Computed values

At the r2SCAN with spin–orbit coupling level, CrPS [P213] shows a spin magnetisation of 0.71 T.

According to DFT-r2SCAN, K3Ga2P3O12 [Pna2_1, orthorhombic] has a mean electron mass of 0.57 m_e.

According to DFT-r2SCAN, the Ba-Ru-Zn-Ga compound BaRuZn2Ga [P4/mmm, tetragonal] has a field gradient Vzz (Ga) of -18.0 ×10²¹ V/m², a field gradient's asymmetry (Ga) of 0.00, a quadrupole coupling size (Ga) of 74.5 MHz and a highest NQR line (Ga) of 37.2 MHz.

At the DFT-r2SCAN level, the Mössbauer hyperfine parameters of 155Gd in CuGd3GeS7 [P6_3, hexagonal] shows an isomer shift against a source in SmPd3 (Gd) of 0.61 mm/s, a quadrupole coupling (Gd) of -4.66 mm/s, a field gradient Vzz (Gd) of -10.6 ×10²¹ V/m² and a field gradient's asymmetry (Gd) of 0.86.

At the DFT-r2SCAN level, the lanthanum rhodium indium germanide La7Rh5In6Ge3 [P-6, hexagonal] shows an electrons per atom (filled shells, La 5d) of 2.1, a band centre from the Fermi level (filled shells, La 5d) of -2.16 eV, an electrons per atom (filled shells, La 4f) of 0.2, a band centre from the Fermi level (filled shells, La 4f) of -1.42 eV, an electrons per atom (filled shells, Rh 4d) of 8.4 and a band centre from the Fermi level (filled shells, Rh 4d) of -2.19 eV.

At the r2SCAN+rVV10 level, TlGeF3 [P2_1/m, monoclinic] shows an energy of formation of -2.17 eV/atom.

At the DFT-r2SCAN level, the lanthanum nickel palladium germanide La2NiPdGe2 [P-6m2, hexagonal] shows an electrons per atom (filled shells, Pd 4d) of 9.2, a band centre from the Fermi level (filled shells, Pd 4d) of -3.34 eV, an electrons per atom (filled shells, Ge 4s) of 1.4, a band centre from the Fermi level (filled shells, Ge 4s) of -8.43 eV, an electrons per atom (filled shells, Ge 4p) of 3.1 and a band centre from the Fermi level (filled shells, Ge 4p) of -2.17 eV.

At the r2SCAN+rVV10 level, C16H18RuS2 [P-1, triclinic] shows an energy of formation of -0.06 eV/atom.

According to r2SCAN+U, Sr3YCo2O8 [Pm] has a computed band gap of 0.00 eV.

At the DFT-r2SCAN level, the Cr-Fe-Ni compound CrFe2Ni6 [Fmmm, orthorhombic] shows an energy of formation of -0.02 eV/atom.

According to r2SCAN+rVV10, the potassium plutonium bromide K6PuBr8 [R-3, rhombohedral] has an electron mass (in the ab plane) of 0.38 m_e and an electron mass (along c) of 0.39 m_e.

According to DFT-r2SCAN, SrCa2Zn6 [P6/mmm] has an interband ε2 (0.5 eV) of 50, an interband ε2 (0.75 eV) of 19, an interband ε2 (1 eV) of 19, an interband ε2 (1.25 eV) of 21, an interband ε2 (1.5 eV) of 17 and an interband ε2 (2 eV) of 5.9.